HSE06 hybrid DFT run on interstitial Cl inside the layer in free-standing monolayer ZrNCl (β) (remark: the same atoms are lower as another defect; such sites, shapes and spins missed their lab check) finished: net spin moment (charge +2) = 1 μB, net spin moment (charge +1) = 0.0 μB, net spin moment (charge 0) = 1 μB, net spin moment (charge -1) = 0.0 μB
HSE06 hybrid DFT run on C interstitial near the interface of SiO₂ on both c-plane faces of 4H-SiC (model no. 3), 4H-SiC (000-1) C-face/SiO₂, interface 2, 5.4 Å into the 4H-SiC, charge +2 bonded to 1 C and 2 Si, charge -2 bonded to 4 Si (remark: one site in one model) finished: net spin moment (charge state +1) = 1 μB, length of the C atom's shortest bond, to C (charge state +1) = 1.303 Å, intrinsic atomic orbital (IAO) charge of the C atom (charge state +1) = -0.51 e, largest Hirshfeld spin of one atom, on C (charge state +1) = 0.37 μB
rev-vdW-DF2 on r²SCAN+rVV10 geometries run on one Cl atom on free-standing graphene with a divacancy whose 4 rim atoms are replaced by N and O in turn, at the top of the permeation barrier (remark: bonds of the sheet break open) finished: net spin moment = 0.00 μB
HSE06 hybrid DFT run on V_O–N complex near the a-HfO₂/a-InGa₃Zn₂O₈ interface, 5.8 angstroms inside the HfO₂ (amorphous) from interface 1 (remark: one site in one model) finished: net spin moment (charge state +5) = 0.00 μB, length of the N atom's shortest bond, to O (charge state +5) = 1.208 Å, intrinsic atomic orbital (IAO) charge of the N atom (charge state +5) = 0.33 e
HSE06 hybrid DFT run on near-interfacial O_i defect in the Al₂O₃-on-4H-SiC(0001) structure, 0.4 Å into a-Al₂O₃ from interface 2 (C-face 4H-SiC(000-1)/Al₂O₃), coordinated by 1 Al and 1 C in charge state +1, by 1 Al and 1 C in charge state 0 (remark: one site in one model) finished: net spin moment (charge state 0) = 0.00 μB, length of the O atom's shortest bond, to C (charge state 0) = 1.425 Å, intrinsic atomic orbital (IAO) charge of the O atom (charge state 0) = -0.68 e
HSE06 hybrid DFT run on near-interfacial oxygen vacancy in the GeO₂/Ge(110) system, 4.4 Å from interface 1 in a-GeO₂, coordinated by 2 Ge (remark: one site in one model) finished: net spin moment (charge state 0) = 0.00 μB, shortest distance across the vacancy, Ge-Ge (charge state 0) = 2.51 Å
HSE06 hybrid DFT run on oxygen vacancy with F added, close to the interface between Al₂O₃ and In-terminated InP(001), 0.1 Å into the amorphous Al2O3 from interface 1, the upper cation-terminated (001) face of InP against Al2O3 (remark: one site in one model) finished: net spin moment (charge state +1) = 0.00 μB, length of the F atom's shortest bond, to Al (charge state +1) = 1.761 Å, intrinsic atomic orbital (IAO) charge of the F atom (charge state +1) = -0.53 e
HSE06-D3(BJ) on r²SCAN+rVV10 geometries run on one HF molecule on free-standing monolayer 1H-MoS2 with a hole of one ring (three Mo and three S columns), dissociated and chemisorbed (remark: one such state, which may not be the lowest) finished: net spin moment = 2 μB, size of the largest atomic moment that opposes the main one (in its PAW sphere) = 0.26 μB, size of the largest atomic moment (in its PAW sphere) = 1.04 μB, theoretical gap between the filled and empty levels at Γ (in a periodic sheet of 72 atoms) = 0.62 eV
HSE06 hybrid DFT run on missing indium atom near the interface of In₀.₅Ga₀.₅As coherently grown on InP(001), 2.2 Å into the In₀.₅Ga₀.₅As from interface 1, site bonded to 4 As (remark: one site in one model; the defect moves or rebonds away from this site) finished: net spin moment (charge state +3) = 0.00 μB, shortest distance across the vacancy, As-As (charge state +3) = 2.48 Å
HSE06 hybrid DFT run on interstitial hydrogen near the interface between Al₂O₃ and Ge(001), 0.9 Å into the amorphous Al2O3 from interface 1, the upper (001) face of Ge against Al2O3, bonded to 1 O at charge +1, bonded to 1 O at charge -1 (remark: one site in one model; the H stays a proton, with its electrons on the stack's own atoms) finished: net spin moment (charge state -1) = 0.00 μB, length of the H atom's shortest bond, to O (charge state -1) = 1.021 Å, intrinsic atomic orbital (IAO) charge of the H atom (charge state -1) = 0.38 e
HSE06 hybrid DFT run on near-interface H interstitial in the o-HfO₂(100)/a-SiO₂ stack, amorphous SiO₂ layer, 6.4 Å away from interface 1, bonded to 1 oxygen when the charge is +1 and to 1 silicon when it is -1 (remark: one site in one model) finished: net spin moment (charge state +1) = 0.00 μB, length of the H atom's shortest bond, to O (charge state +1) = 0.975 Å, intrinsic atomic orbital (IAO) charge of the H atom (charge state +1) = 0.45 e
HSE06 hybrid DFT run on V_O–H complex near the a-SiO₂/a-InGaZnO₄ interface, 3.1 angstroms inside the InGaZnO₄ (amorphous) from interface 2 (remark: one site in one model; the passivant doesn't stay bonded at the defect; its depth differs with its charge) finished: net spin moment (charge state +2) = 1 μB, length of the H atom's shortest bond, to O (charge state +2) = 0.984 Å, intrinsic atomic orbital (IAO) charge of the H atom (charge state +2) = 0.36 e, largest Hirshfeld spin of one atom, on In (charge state +2) = 0.35 μB